DFT results

We ran ωB97M-V//r²SCAN+rVV10 on the reaction Hf(TMEDA)* + 4 F* → Hf vacancy + HfF4(TMEDA)(g) (TMEDA = tetramethylethylenediamine) at a top Hf atom (originally bonded to 6 F; already out on the surface, 6.3 Å from its lattice site) on fluorinated (-111) surface of monoclinic HfO2 with 18.3 F atoms per nm² (with surface reconstruction, 1.31 nm² surface cell) (remark: not checked against measurements; the surface has many rebuilt forms, and lower ones may exist; the surface is metastable, as it has a lower form) and found that its desorption energy of the etch product is 3.31 eV.
We ran RPBE//r²SCAN+rVV10 on the reaction Al(TMEDA)* + 3 F* → Al vacancy + AlF3(TMEDA)(g) (TMEDA = tetramethylethylenediamine) at a top Al atom (originally bonded to 5 F) on amorphous AlF3 (1.39 nm² cell) (remark: not checked against measurements; a state may be metastable; one site of one small amorphous model) and found that its desorption energy of the etch product is 1.59 eV.